Computed values

- monoclinic ordered GaP0.5Sb0.5(010) (space group Cm, no. 8), 6.1 Å slab: HSE06 calculated bandgap energy 0.74 eV
- Bi2IBr5 (space group P1): rVV10 volume 36.7 Å³/atom
- Y2AsSb (space group P63/mmc), (11-20) surface, 6.2 Å film: PET-MAD-S 1.6 (machine-learned potential) γ_surf 1.24 J m⁻²
- monoclinic ordered Cd0.6Zn0.4Te(010) (space group Cm, no. 8), 4.5 Å slab: r²SCAN γ_surf 0.23 J m⁻²
- TiIr3 (space group P63/mmc), (0001) surface, 8.8 Å film: r2SCAN+SOC DOS within ~0.2 eV of EF 1.113 states/eV per atom
- triclinic Ba2Na2O2S4U (space group P-1, no. 2), chlorine dopant on an oxygen site (Cl_O), 1 in every 6 substituted: PBEsol+D4 energy of substitution 2.50 eV
- tetragonal GeIn4S3(100) (space group I4/mmm, no. 139), 11.2 Å slab: r²SCAN work function φ 4.20 eV
- orthorhombic CoCrNiPt (space group Pmmm, no. 47): PBEsol (remark: doubtful) K0 227 GPa
- In2GaTe2Se (space group I4mm), (100) surface, 4.2 Å film: HSE06 (remark: doubtful) work function φ 4.97 eV
- tetragonal AlBeGaSe4 (space group I-4, no. 82), lead dopant on an aluminum site (Pb_Al), 1 in every 8 substituted: vdW-DF-cx (remark: doubtful: the moment doesn't fit the electron count, so bands are partly filled on this k-mesh) calculated widest gap in the density of states around EF 0.676 eV, calculated HOMO-LUMO energy gap ΔEHL 0.000 eV
- tetragonal AlCoPtTi (space group I-4m2, no. 119), neutral vacant platinum site (Vac_Pt), 32-atom supercell, referenced to the pure elements: HSE06 (remark: doubtful: it includes the strain energy of another functional's geometry) formation energy 3.86 eV
- rhombohedral Cs2HgK2Sb2(11-20) (space group R-3m, no. 166), 9.1 Å slab: r²SCAN γ_surf 0.22 J m⁻²
- monoclinic IrO4Sc (space group P21/c, no. 14), cobalt dopant on an iridium site (Co_Ir), 1 in every 8 substituted: HSE06 DOS within ~0.4 eV of EF 0.025 states/eV per atom, degree of spin polarisation around EF -7.86 %, total magnetization of the cell 4 μ_B, largest local magnetic moment (spin contribution) 1.074 μ_B
- tetragonal In4Sc4Y5(101) (space group I4/m, no. 87), 13.2 Å slab: PBEsol DOS within ~0.2 eV of EF 1.246 states/eV per atom
- cubic Al7Au (space group Fm-3m, no. 225), zinc dopant on an aluminum site (Zn_Al) (next to 12 Al), 1 in every 56 substituted: HSE06 (remark: doubtful) DOS within ~0.4 eV of EF 0.313 states/eV per atom
- La2Au4Ga3Si (space group P-4m2), neutral La-on-Ga antisite (4-fold site), 30-atom cell: r²SCAN mean outward displacement of first-shell atoms from the defect site 0.277 Å, largest host-atom relaxation distance 0.278 Å
- tetragonal FrH2Na (space group P4/nmm, no. 129), neutral interstitial hydrogen (H_i), 32-atom supercell: r2SCAN+rVV10 (remark: doubtful: the cell's symmetry or starting geometry may have kept it from a lower structure) total magnetization of the cell 1 μ_B, largest local magnetic moment (spin contribution) 0.693 μ_B
- MgAu5Al (space group P4/mmm), Ag substituting for Au (12-fold site), 1 in 20: PBEsol energy of substitution 0.19 eV
- S3Zr, chlorine dopant on a sulfur site (Cl_S) (3-fold site) in a sheet, Cl doping level: 8.33%: PBEsol (remark: doubtful) total magnetization of the cell 0.200 μ_B, largest local magnetic moment (spin contribution) 0.068 μ_B
- tetragonal Au2GaSb(110) (space group I-42d, no. 122), 8.0 Å slab: HISS calculated bandgap energy 0.00 eV
- tetragonal Ge2NbSb2Zr (space group P4mm, no. 99), neutral vacant zirconium site (Vac_Zr), 24-atom supercell: OFR2 DOS within ~0.4 eV of EF 0.373 states/eV per atom
- BiSb5Te8 (space group Immm): MACE-MPA-0 (machine-learned potential) formation energy per atom -0.14 eV atom⁻¹
- stannite-type Cu2HgSe4Sn, iron dopant on a tin site (Fe_Sn), 1 in every 4 substituted: r²SCAN total magnetization of the cell 4 μ_B, largest local magnetic moment (spin contribution) 3.563 μ_B
- Ag3PtAu4Al8 (space group P1): r²SCAN average bond length from Pt to its 11 closest atoms 2.835 Å